Compound; Case; Theory; Wavenumber of the lowest-lying optical phonon at the Brillouin zone centre (negative if imaginary) [cm-1]
CdCl2; sheet, +3% uniaxial strain in its plane, at right angles to a shortest lattice vector; DFT (LDA); 128.4